Computed values

| compound | space group | case | theory | remark | result |
|---|---|---|---|---|---|
| Cd1 Se2 Zn1 | P-3m1 | in the unit cell of CdZnTe2 | r²SCAN+rVV10 | - | electron effective mass m* 0.17 m0 |
| Cd3B2Pb3C2 | P-6m2 | - | DFT (PBE) | - | formation energy per atom 1.2 eV per atom |
| Bi2TiScO6 | Amm2 | - | DFT (PBEsol) | - | mean atomic volume 13 Å³/atom |
| Ba1 Mn1 Nb1 P2 | I-4m2 | - | SevenNet-0 (machine-learned potential) | - | c44 27.91 GPa |
| Ge1 Sn1 Te2 | Pm | - | DFT (PBEsol) | doubtful | relative energy E_rel (reference: P2/m ordering) -5.774 meV atom⁻¹ |
| Cu2FeSnS4 | I-42m | +1.5% uniaxial strain along [110] | DFT (LDA) | - | net spin moment 0.4 μB/atom |
| Ba3B2P4 | P212121 | - | PET-OMat-S (machine-learned potential) | - | formation energy per atom -0.7 eV per atom |
| Hf2 K1 La1 O6 | P4/mmm | - | MACE-MPA-0 (machine-learned potential) | without LO-TO splitting | highest optical phonon frequency at Γ 769 cm⁻¹ |